First-principles data

| crystal | symmetry | theory | result |
|---|---|---|---|
| NbPd₉Ga₂ intermetallic | P4/mmm | DFT (r2SCAN) | ħω_p (intraband, unscreened) 2.90 eV; minimum unscreened plasma energy over polarizations 2.38 eV; plasmonic quality factor −ε_1/ε_2 at 633 nm 0.03; opaque-surface solar absorptance α_sol 38 %; luminous transmittance T_lum for a 10 nm thin film 13 %; energy width ΔE of the hyperbolic window 0.00 eV |
| C₁₃H₁₃AgN₂O₂S | P1̄ | r2SCAN+rVV10 shifted to the HSE06 gap | n(589 nm) at 44° from the b axis 1.66; n(589 nm) at 54° from the b axis 1.91; principal index of refraction at λ = 589 nm with vibration direction 42° from c 1.95 |
| La₆NiRhIn₂ intermetallic | P1̄ | DFT (r2SCAN) | 5d orbital population per La atom (occupied states) 2.1; occupied La 5d band center relative to the Fermi level -1.71 eV; 4f orbital population per La atom (occupied states) 0.2; occupied La 4f band center relative to the Fermi level -1.62 eV; 3d orbital population per Ni atom (occupied states) 8.8; occupied Ni 3d band center relative to the Fermi level -2.74 eV |
| Ba2PbB6O12 | R-3c | DFT (r2SCAN) | splitting of the top two valence bands 0.00 eV |